## amorphous phase of In-Ga-Zn-O with 2:1:3 cation stoichiometry, O atom (neighbours Ga at 1.84 Å (which has 4 O), In at 2.08 Å (6 O), In at 2.17 Å (6 O)), defect-free quenched configuration #6, spectral broadening 1 eV, measured ZnO peak used as the energy calibration standard
LAK with a full core hole on r2SCAN geometries results
remark: such values missed their lab check; a learned potential made the glass
O K-edge onset energy (σ = 0.25 Mb): 532.02 eV
O K-edge XAS centroid (528–548 eV): 538.58 eV
O K-edge XAS peak position (1st of 3 peaks): 534.1 eV
energy position of oxygen K-edge XANES peak 2 of 3: 538.0 eV
O K-edge absorption peak energy (3rd of 3 peaks): 543.0 eV

## monoclinic Ga2O3, molybdenum-on-gallium substitution (Mo_Ga), 6-fold O-coordinated Ga site, mean distance 2.00 Å, total magnetic moment 0 μB for q = +3 and 1 μB for q = +2, metastable configuration for q = +3
DFT-HSE06 results
remark: such values missed their lab check
emission linewidth at 0 K for electron capture by the +3 charge state: 0.53 eV

## reactant complex of the gas-phase ligand exchange Ni(acac)2 + SiH3N(CH3)2 → Ni(N(CH3)2)(acac) + SiH3OC(CH3)(CHC(CH3)(O)), triplet; acac: acetylacetonate
ωB97X-D3(BJ) results
Si–O distance (bond formed in the reaction): 2.95 angstrom
MBO(Si–O) for the bond formed during the reaction: 0.04

## amorphous In-Ga oxide (In:Ga = 1:1), H on metal at an O vacancy holding one H (charge -1; with two electrons trapped on metals)
HSE06 on r2SCAN geometries results
remark: such values missed their lab check, which had only other elements; a learned potential made the glass; some sites may ionize in a larger cell; some sites aren't minima in HSE06; some sites include a lasting rearrangement of the glass; most sites are probably less stable than at charge +1
⟨abs(C_Q)⟩ of ²H over 7 sites bonded to 2 In: 0.056 MHz
⟨abs(C_Q)⟩ of ²H over 15 sites bonded to 1 In and 1 Ga: 0.075 MHz